Compound & Symmetry & Method & Calculated band gap [eV] \\
\hline
silver magnesium indium sulfide (AgMg$_2$InS$_4$) & Cmmm & r²SCAN+rVV10 & 0.25 \\
zinc zirconium molybdenum nitride (Zn$_4$ZrMo$_6$N$_{12}$) & P312 & r²SCANh & 1.01 \\